First-principles data

AuPd<sub>12</sub>Sb<sub>3</sub> (P4/mmm) by r²SCAN -> formation energy from the elements -0.3 eV atom⁻¹
CuP<sub>15</sub> (P-1) by r²SCAN -> mass per unit volume 2.49 g/cc, cohesive energy 3.47 eV atom⁻¹
Be<sub>7</sub>Cu<sub>16</sub>SrSi<sub>8</sub>Te<sub>32</sub> (P-42m) by HSEsol -> computed band gap 0.9 eV
ThY<sub>2</sub>SiON<sub>4</sub> (I4/mcm) by HSEsol -> magnetization M 0.0 μ_B/atom
Ag (C2/m) by r2SCAN+rVV10 -> magnetization M 0.0 μ_B/atom
Ni3Ga2GeSi3 (Cmce), (100) surface, no spin by r²SCAN -> E<sub>vac</sub> − E<sub>F</sub> 4.8 eV
In<sub>5</sub>Zn<sub>2</sub>Ag<sub>4</sub>Tl<sub>4</sub>Li<sub>5</sub>S<sub>20</sub> (I-4) by r²SCAN -> ε<sub>∞</sub> (r2SCAN) 6.88
ZrNiIr (P63/mmc) by r²SCAN -> mass per unit volume 12.66 g/cc, formation energy ΔE<sub>cp</sub> relative to the most competing phases -11 meV per atom, cohesive energy 6.53 eV atom⁻¹, electronic density of states at the Fermi level N(E<sub>F</sub>) 0.53 per eV per atom
Sn<sub>4</sub>Pd<sub>8</sub>La<sub>8</sub>H (Amm2) by r²SCAN -> formation energy from the elements -0.9 eV atom⁻¹
Y<sub>5</sub>N<sub>6</sub> (I4/mmm) by r²SCAN (remark: the magnetic order is undecided) -> largest local moment 0.18 μB, J<sub>s</sub> 0.07 T, absolute spin polarisation at the Fermi level 47 %, energy of the lowest non-ferromagnetic order relative to the ferromagnetic state 0.0 meV per magnetic atom
TiN by PBEsol -> magnetization M 0.0 μ_B/atom
TlBa2TaO6 (R-3), (11-26) surface by r²SCAN -> surface energy γ 1.1 J/m^2